First-principles data

| compound | case | theory | Wiberg bond order between ruthenium and the coordinated carboxyl oxygen | Wiberg bond order of the Ru–hydroxide bond | lowest Ru–H2O bond order (Wiberg) | largest Ru–water Wiberg bond order |
|---|---|---|---|---|---|---|
| [Ru(C₈H₅O₄)(OH)(H₂O)₄]+ (solvent: water) | octahedral, doublet, ligand bound by 1 carboxyl O, protonated at carboxyl O; ligand, in any protonation state: phthalate | ωB97M-V/SMD//B3LYP-D4 with no outer waters | 0.44 | 0.76 | 0.27 | 0.35 |